{"formula": "Pb4MnSb3O13", "sg": "Cm", "case": "121Sb Mössbauer spectrum", "xc": "r2SCAN", "⟨δ⟩ relative to InSb [mm/s]": 7.97}